Computed values

## monoclinic hafnium oxide, Se incorporated on the O sublattice, on O bonded to 3 Hf at 2.08 Å on average, magnetization 1 μB per cell at charge +1 and 0 μB per cell at charge 0
HISS results
remark: it has rearranged away from the named sites; one charge is never the lowest (negative U); the host also self-traps holes; from an extrapolated curve; such barriers missed their lab check, and real ones can be far lower
classical hole capture barrier at charge 0 from the configuration coordinate diagram: 0.70 eV